Calculated properties

RPBE run on B2 IrAl (remark: without LO-TO splitting) finished: highest-frequency Γ mode without LO–TO splitting = 275 cm⁻¹
GGA-PBE run on SnHg2Se2Te (Immm) finished: volume per atom = 27 Å³ per atom